Computed values

DFT (r2SCAN) run on monoclinic La2Y2Ru (C2/m, no. 12) finished: electron occupation of the 4d subshell per ruthenium atom = 7.4, normalized first moment of the occupied Ru 4d projected density of states about EF = -2.40 eV
DFT (r2SCAN) run on orthorhombic Nb6WMo (Amm2, no. 38) finished: electron occupation of the 4d subshell per niobium atom = 4.2, normalized first moment of the occupied Nb 4d projected density of states about EF = -1.81 eV, electron occupation of the 5d subshell per tungsten atom = 4.9, normalized first moment of the occupied W 5d projected density of states about EF = -1.91 eV, electron occupation of the 4d subshell per molybdenum atom = 5.2, normalized first moment of the occupied Mo 4d projected density of states about EF = -1.88 eV
r2SCAN+U run on trigonal Ba3PuTi2O9 (P-3m1, no. 164) finished: electron occupation of the 3d subshell per titanium atom = 1.9, titanium 3d band centre (filled states only, valence band top at zero) = -3.55 eV, electron occupation of the 2p subshell per oxygen atom = 5.0, oxygen 2p band centre (filled states only, valence band top at zero) = -2.60 eV
r2SCAN+rVV10 run on RbTl4Br2Cl3 (Immm) finished: electron occupation of the 4p subshell per rubidium atom = 6.0, rubidium 4p band centre (filled states only, valence band top at zero) = -9.76 eV, electron occupation of the 6s subshell per thallium atom = 1.9, thallium 6s band centre (filled states only, valence band top at zero) = -3.67 eV, electron occupation of the 6p subshell per thallium atom = 0.8, electron occupation of the 4p subshell per bromine atom = 5.4
DFT (r2SCAN) run on monoclinic Li4CdSn2S7 (Cc, no. 9) finished: electron occupation of the 4d subshell per cadmium atom = 10, cadmium 4d band centre (filled states only, valence band top at zero) = -7.24 eV, electron occupation of the 5s subshell per tin atom = 1.2, tin 5s band centre (filled states only, valence band top at zero) = -7.76 eV, electron occupation of the 5p subshell per tin atom = 2.0, electron occupation of the 3p subshell per sulfur atom = 4.9
DFT (r2SCAN) run on hexagonal K3Nb3O6(BO3)2 (P-62m, no. 189) finished: electron occupation of the 2p subshell per oxygen atom = 4.9, oxygen 2p band centre (filled states only, valence band top at zero) = -2.36 eV
r2SCAN+rVV10 run on PdPtTe4 (P2/m) finished: electron occupation of the 4d subshell per palladium atom = 9.1, normalized first moment of the occupied Pd 4d projected density of states about EF = -3.85 eV, electron occupation of the 5d subshell per platinum atom = 8.8, normalized first moment of the occupied Pt 5d projected density of states about EF = -4.22 eV, electron occupation of the 5s subshell per tellurium atom = 1.9, normalized first moment of the occupied Te 5s projected density of states about EF = -11.85 eV
DFT (r2SCAN) run on tetragonal FePt9In2 (P4/mmm, no. 123) finished: electron occupation of the 3d subshell per iron atom = 6.3, normalized first moment of the occupied Fe 3d projected density of states about EF = -4.22 eV, electron occupation of the 5d subshell per platinum atom = 9.0, normalized first moment of the occupied Pt 5d projected density of states about EF = -3.30 eV, electron occupation of the 5s subshell per indium atom = 1.2, normalized first moment of the occupied In 5s projected density of states about EF = -6.45 eV
r2SCAN+rVV10 run on triclinic LiI7 (P-1, no. 2) finished: electron occupation of the 5p subshell per iodine atom = 5.1, iodine 5p band centre (filled states only, valence band top at zero) = -1.88 eV
DFT (r2SCAN) run on Ir2CuGa2 (P4/mbm) finished: electron occupation of the 5d subshell per iridium atom = 8.1, normalized first moment of the occupied Ir 5d projected density of states about EF = -2.89 eV, electron occupation of the 3d subshell per copper atom = 9.7, normalized first moment of the occupied Cu 3d projected density of states about EF = -2.25 eV, electron occupation of the 4s subshell per gallium atom = 1.1, normalized first moment of the occupied Ga 4s projected density of states about EF = -7.53 eV
DFT (r2SCAN) run on rhombohedral Ni3MnSe6 (R3, no. 146) finished: electron occupation of the 3d subshell per nickel atom = 8.6, normalized first moment of the occupied Ni 3d projected density of states about EF = -2.50 eV, electron occupation of the 3d subshell per manganese atom = 5.4, normalized first moment of the occupied Mn 3d projected density of states about EF = -3.39 eV, electron occupation of the 4p subshell per selenium atom = 4.5, normalized first moment of the occupied Se 4p projected density of states about EF = -3.63 eV
DFT (r2SCAN) run on orthorhombic ScHf5Zn6 (Immm, no. 71) finished: electron occupation of the 3d subshell per scandium atom = 2.2, normalized first moment of the occupied Sc 3d projected density of states about EF = -1.65 eV, electron occupation of the 5d subshell per hafnium atom = 3.6, normalized first moment of the occupied Hf 5d projected density of states about EF = -1.87 eV, electron occupation of the 3d subshell per zinc atom = 9.9, normalized first moment of the occupied Zn 3d projected density of states about EF = -7.33 eV
r2SCAN+U run on tetragonal Ba4Fe3O10 (I4/mmm, no. 139) finished: electron occupation of the 5p subshell per barium atom = 5.9, normalized first moment of the occupied Ba 5p projected density of states about EF = -10.42 eV, electron occupation of the 3d subshell per iron atom = 5.7, normalized first moment of the occupied Fe 3d projected density of states about EF = -5.89 eV, electron occupation of the 2p subshell per oxygen atom = 5.2, normalized first moment of the occupied O 2p projected density of states about EF = -2.15 eV
DFT (r2SCAN) run on rhombohedral SnTa(PO4)3 (R3c, no. 161) finished: electron occupation of the 5s subshell per tin atom = 0.5, tin 5s band centre (filled states only, valence band top at zero) = -8.70 eV, electron occupation of the 5p subshell per tin atom = 0.9, tin 5p band centre (filled states only, valence band top at zero) = -5.84 eV, electron occupation of the 5d subshell per tantalum atom = 2.3, tantalum 5d band centre (filled states only, valence band top at zero) = -4.63 eV
r2SCAN+rVV10 run on orthorhombic BaYAuTe2Se (Cmcm, no. 63) finished: electron occupation of the 5p subshell per barium atom = 6.0, barium 5p band centre (filled states only, valence band top at zero) = -13.56 eV, electron occupation of the 4d subshell per yttrium atom = 1.9, electron occupation of the 5d subshell per gold atom = 9.7, gold 5d band centre (filled states only, valence band top at zero) = -4.13 eV, electron occupation of the 5s subshell per tellurium atom = 1.8
DFT (r2SCAN) run on Sr2Pt3AuSn4 (P-4m2) finished: electron occupation of the 5p subshell per tin atom = 3.0, normalized first moment of the occupied Sn 5p projected density of states about EF = -3.24 eV